First-principles data

[r2SCAN] La3YSc2O6 in C2/m, -1% uniaxial strain along [001]: maximum distance from Y to its first-shell neighbors = 2.134 Å, mean transverse strain ε_trans = 0.367 %
[r2SCAN] Y4SiO8 in No. 12, at 3 GPa: maximum distance from Y to its first-shell neighbors = 2.500 Å, relative change in volume ΔV/V_0 = -1.962 %
[r2SCAN] YNiCu in No. 51, +1% biaxial strain in the (100) plane: maximum distance from Y to its first-shell neighbors = 3.172 Å, out-of-plane strain ε_⊥ for the (100) orientation = -1.203 %
[r2SCAN] Y3CuSe6 in No. 2, +2% uniaxial strain along [001]: maximum distance from Y to its first-shell neighbors = 3.026 Å, mean transverse strain ε_trans = -0.637 %